| compound | space group | case | theory | remark | result |
|---|---|---|---|---|---|
| diamond cubic Si | Fd-3m | Cl on Si's site, in its lowest form at each charge | HSE06 | - | relaxation volume in charge state +2 with the Fermi level at the valence band maximum 11.0 Å^3; relaxation volume for q = +2, E$_F$ at the CBM 5.3 Å^3; lower bound over defect orientations of the formation energy change per unit tensile biaxial strain in the (001) plane, charge +2, Fermi level at VBM -97 meV/%; upper bound over defect orientations of the formation energy change per unit tensile biaxial strain in the (001) plane, charge +2, Fermi level at VBM -59 meV/%; strain derivative of the defect formation energy for uniaxial stress along [110] (tensile strain positive), charge state +2, E$_F$ at the VBM, minimum over defect orientations -46 meV/%; max. dE_f/dε over orientations (uniaxial stress ∥ [110], tensile ε > 0, q = +2, E$_F$ = E$_{VBM}$) -9 meV/% |
| InGaZnO$_4$ in a low-density amorphous state at 4.75 g/cm³ | - | O atom (bonded to 2 In, 1 Ga and 1 Zn; 3.60 Å from the defect) at interstitial H (charge +1; as a hydroxyl; nearest metals Zn at 2.5 Å, Ga at 2.6 Å, Zn at 2.6 Å, In at 2.6 Å and In at 2.8 Å) | HSE06 on r2SCAN geometries | such values missed their lab check; a learned potential made the glass | ¹⁷O quadrupolar coupling constant C_Q -1.99 MHz |
| low-cristobalite SiO$_2$(101) with 4.9 single silanol groups per square nanometre | - | reaction O-H* + SiMe3(OMe) → O-SiMe2(OMe)* + CH4 (first ligand exchange), surface supercell of 1.63 nm² | RPBE//r2SCAN+rVV10 | r2SCAN+rVV10 missed its lab check on barriers | activation energy from the adsorbed state 2.09 eV; apparent activation energy (TS relative to the separated reactants) 2.10 eV; reverse activation barrier measured from the adsorbed final state 3.19 eV |
| (0001)-oriented β-Si$_3$N$_4$ with 6.0 NH$_2$ and 6.0 NH surface species per nm² | - | band of the antisymmetric N-H stretch of weakly hydrogen-bonded NH2 bonded to Si (3 modes per cell) at the reacting site before the step N-H* + Hf(OMe)4 → N-Hf(OMe)3* + MeOH, simulation cell of 1.5 nm² | r2SCAN+rVV10 | - | ⟨d⟩ of the stretching bonds 1.011 Å; interatomic force constant along the bond axis, from the Cartesian Hessian 41.8 eV/Å²; H-bond contact distance between H and N 2.24 Å |
| wurtzite AlN | P63mc | O on N's site next to a vacancy of N, charge -1, spin 1/2, about Cs symmetry, nucleus: Al with 4 N at 1.86 to 1.90 Å, 5.2 Å from the atom with the most spin, mean of 2 alike | r2SCAN on HSE06 geometries | the isotropic part lacks core polarization | a$_{iso}$(²⁷Al) 27.3 MHz; axial part b of the aluminum-27 hyperfine interaction (A∥ = A$_{iso}$ + 2b) 1.72 MHz |
| AlH(CH$_3$)$_2$/θ-CuAl$_2$(001) (Al-terminated) | - | - | RPBE//rev-vdW-DF2 | the same calculation in rev-vdW-DF2 missed its lab check | adsorption energy E$_{ads}$ (negative = bound) -0.97 eV; reaction energy of formation from solid aluminum, gaseous CH$_4$ and gaseous H$_2$ 0.84 eV |
| wurtzite ZnO doped with 25% Cd on the cation sites | - | (0001) growth plane, -2% biaxial strain, disorder represented by a single quasi-random Zn$_{36}$Cd$_{12}$O$_{48}$ supercell | r2SCAN+rVV10 | - | theoretical density 6.219 g/cm3; effective frequency of polar phonons polarized perpendicular to c 392 cm-1; effective IR-active phonon frequency for E ∥ c 389 cm-1 |
| hydroxylated m-HfO$_2$(-111) slab with 2.3 singly coordinated and 2.3 bridge-bonded OH groups per nm² of surface | - | N atom (bonded to 2 C and Si, and to Hf of the surface) of intact adsorbed SiH(NMe2)3, θ = 0.76 nm⁻² | r2SCAN on r2SCAN+rVV10 geometries | - | initial-state Bader charge of N (no core hole) -1.46 e; Bader charge on core-ionised N, counting the hole's positive charge -1.30 e; Bader electrons gained by the adsorbate upon core-hole creation (overestimates the charge transfer) 0.15 |